DFT results

At the PBEsol level, rock-salt RbH in Fm-3m (-3% biaxial strain in the (001) plane) shows a hole effective mass mh* harmonically averaged over directions of 0.746 m_e, an elastic strain energy of 6.685 meV per atom and a mean in-plane stress σ∥ (positive = tensile) of -1.172 GPa. According to PET-OMat-S (machine-learned potential), RhNiCuAl3 in P4mm, No. 99 has an isotropic shear modulus μ (Hill approximation) of 70.21 GPa, a VRH Young's modulus of 182.3 GPa, an elastic stiffness c11 of 209.5 GPa, an elastic stiffness c12 of 120.9 GPa, an elastic stiffness c13 of 124.7 GPa and an elastic stiffness c33 of 194.1 GPa. At the LDA level, Cd4SbB3O10 in Cm, No. 8 shows a CBM effective mass of 0.86 m_e. At the PBE+D3 level, Sn2GeGa in Cm, No. 8 (cell parameters taken from Sn2GeSi) shows a density of states within about 0.2 eV of the Fermi energy of 0.460 states/eV per atom and an average Fermi velocity of 9.284 10⁵ m/s. According to GFN1-xTB (tight binding), TiPtSe4 in P-3m1, No. 164 has a cell volume per atom of 18.9 Å³ per atom. At the HSE06@PBE level, a sheet of HfSTe (biaxially strained in plane by +2.25%) shows a computed bandgap of 0.92 eV. At the PBE level, TaRuCo2 in P4/mmm (+5.4% shear strain between [110] and [001]) shows a density of states within about 0.2 eV of the Fermi energy of 1.080 states/eV per atom, an average Fermi velocity of 3.104 10⁵ m/s, an elastic strain energy of 20.19 meV per atom and a τ of 9.254 GPa. According to LDA, NiO2 in R-3m (-1.2% biaxial strain in the (0001) plane) has a cell volume per atom of 9.9 Å³ per atom.